IrMn2Ti3 in No. 123 / r2SCAN meta-GGA (remark: metallic, and in good metals electrons carry most of the heat) / bulk over shear modulus: 2.26 / longitudinal sound speed: 5.54 km/s / transverse sound speed: 2.92 km/s / mean sound speed: 3.27 km/s / Debye temperature: 407 K / minimum lattice thermal conductivity: 1.1 W/(m K)
Ga10La3Pd in No. 47 / r2SCAN meta-GGA / permittivity at 633 nm (ε1): 0.15 / permittivity at 633 nm (ε2): 23
AgAu6Sr2Zn in No. 12 / r2SCAN meta-GGA / mean Bader charge (Sr): 1.51 e / mean Bader charge (Ag): -0.02 e / mean Bader charge (Au): -0.58 e / mean Bader charge (Zn): 0.49 e
Ni6InAl in P4/mmm / r2SCAN meta-GGA / states at the Fermi level: 0.56 per eV per atom
AgFeOSe in No. 129 / r2SCAN meta-GGA / Neel temperature: 396 K / mean field temperature: 919 K / Curie Weiss temperature: -813 K / magnon bandwidth: 110 meV / fastest magnon speed: 42 km/s
LiNpTiS4 in Imma / r2SCAN meta-GGA / net moment: 0.6 μB per atom
H5N7 in No. 14 / r²SCAN+rVV10 shifted to the HSE06 gap / refractive index at long wavelengths: 1.66 / electronic permittivity: 2.75 / refractive index at 589 nm: 1.68 / birefringence at long wavelengths: 0.145 / birefringence at 589 nm: 0.152 / Abbe number: 56
La3PdIn12 in P4/mmm / r2SCAN meta-GGA / mean Bader basin volume (La): 23.9 Å³ / mean Bader basin volume (Pd): 21.9 Å³ / mean Bader basin volume (In): 26.3 Å³
TiZr2 in No. 62 / r2SCAN meta-GGA / states at the Fermi level: 0.96 per eV per atom
Al3IrRh2Zr3 in No. 189 / r2SCAN meta-GGA / states at Fermi level with spin-orbit coupling: 0.60 per eV per atom / cohesive energy with spin-orbit coupling: 5.87 eV/atom
As2HfTi in No. 164 / r2SCAN meta-GGA / reflectance (450 nm): 41 % / reflectance (550 nm): 39 % / reflectance (633 nm): 42 % / reflectance (650 nm): 43 %
Ca4Pd3 in No. 166 / r2SCAN meta-GGA / shear modulus: 20.4 GPa / Young's modulus: 53.3 GPa / Poisson ratio: 0.31 / density: 4.61 g/cm³ / hydrostatic bulk modulus: 45.8 GPa / universal anisotropy index: 0.55
Pd2Pt4V in No. 12 / r2SCAN meta-GGA / plasma frequency: 3.73 eV / rms Fermi velocity: 2.97 ×10⁵ m/s / resistivity times mean free path: 12.0 ×10⁻¹⁶ Ω m² / lowest plasma frequency: 3.50 eV / highest plasma frequency: 3.99 eV / resistivity times mean free path along best axis: 10.7 ×10⁻¹⁶ Ω m²
AgMg2NpO6 in No. 146 / r²SCAN shifted to the HSE06 gap / calculated onset above band gap: 0.07 eV / onset of direct absorption at 10 per μm: 2.08 eV / direct absorption at 589 nm: 21 per μm / efficiency of an ideal solar cell 0.5 μm thick by direct absorption: 14.0 %
La2O10Te2W in No. 15 / r²SCAN with spin–orbit coupling / valence spin splitting: 0.00 meV / valence spin splitting coefficient α: 0.00 eV Å / conduction spin splitting: 0.00 meV / conduction spin splitting coefficient α: 0.00 eV Å
Zr2Ti5Co2Rh in P4/mbm / r2SCAN meta-GGA / nearest neighbours (Ti–Co): 2.42 Å / nearest neighbours (Ti–Rh): 2.68 Å / nearest neighbours (Zr–Co): 2.83 Å
Al2Ca3Cu2 in No. 57 / r2SCAN meta-GGA / states at the Fermi level: 0.49 per eV per atom
B4Co4LaY in No. 123 / r2SCAN meta-GGA / bulk modulus: 147 GPa
BaCu4Te3 in No. 63 / r2SCAN meta-GGA / energy above hull: 25 meV/atom / cohesive energy: 3.61 eV/atom / density: 6.79 g/cm³ / formation energy with spin-orbit coupling: -0.554 eV/atom
C14H12Cl6Si2 in No. 2 / r²SCAN+rVV10 / mean electron mass: 2.90 electron masses
Mn4Ni15Sb in No. 123 / r2SCAN meta-GGA / net moment: 1.2 μB per atom
Ba2Sr6Ir in Fm-3m / r2SCAN meta-GGA / mean Bader charge (Ba): 0.40 e / mean Bader charge (Sr): 0.39 e / mean Bader charge (Ir): -3.17 e
CoNiPd2 in No. 123 / r2SCAN meta-GGA / absorption of a small sphere in water (400 to 700 nm): 15 μm²/μm³ / absorption of a small sphere in water (700 to 1350 nm): 3.3 μm²/μm³
Cr3SiTi2 in No. 166 / r2SCAN meta-GGA / states at the Fermi level: 0.94 per eV per atom